Q: What does r²SCAN give for bismuth pyrotitanate (Bi2Ti2O7) (P2_1) (temperature: 300)?
A: The lattice contribution to the c-axis thermal conductivity at 300 K from Boltzmann transport theory at the r2SCAN level is 1.11 W m⁻¹ K⁻¹.